According to GGA-PBE, BaCrSb₂ (I4/mmm, No. 139) (at 6 GPa) has a volume change of -11.09 %.
According to LDA, BeAl (P6̄m2, No. 187) (at 8 GPa) has a volume change of -6.804 %.
At the GGA-PBE level, Cs₂PdC₂ (P3̄m1, No. 164) (at 1 GPa) shows a volume change of -4.194 %.
At the GGA-PBE level, TaNbC₂ (P6̄, No. 174) (at 7.5 GPa) shows a volume change of -2.970 %.
At the rev-vdW-DF2 level, PbGe₅C₂ (P3m1, No. 156) (at 1.5 GPa) shows a volume change of -2.025 %.
According to PBE+D3(BJ), Ga₄TeSe₃ (P3m1, No. 156) (at 2 GPa) has a volume change of -5.452 %.
According to GGA-PBEsol, Pt₄Au₃Ag₂Sn₃ (P3̄m1, No. 164) (at 9 GPa) has a volume change of -5.154 %.
At the rev-vdW-DF2 level, WMoTe₄ (P6̄m2, No. 187) (at 1 GPa) shows a volume change of -2.549 %.
According to GGA-PBE, AgCuCl₂ (P3m1, No. 156) (at 6 GPa) has a volume change of -14.07 %.
At the GGA-PBE level, Cs2AgSbI6 (P4/mmm) (at 2 GPa) shows a volume change of -9.807 %.
According to LDA, Pb₂ZrSnO₆ (R3m, No. 160) (at 7.5 GPa) has a volume change of -4.494 %.
According to GGA-PBEsol, Hf₂TiO₆ (I4/mmm, No. 139) (at 12 GPa) has a volume change of -4.019 %.
According to GGA-PBE, TaSbO₅ (I4mm, No. 107) (at 7.5 GPa) has a volume change of -6.023 %.
At the rev-vdW-DF2 level, WTiSeTe3 (P3m1) (at 2 GPa) shows a volume change of -5.383 %.
At the GGA-PBE level, AuCuV₂Se₄ (P6̄m2, No. 187) (at 10 GPa) shows a volume change of -11.12 %.
At the GGA-PBEsol level, ScInO₃ (P6₃/mmc, No. 194) (at 4.5 GPa) shows a volume change of -2.557 %.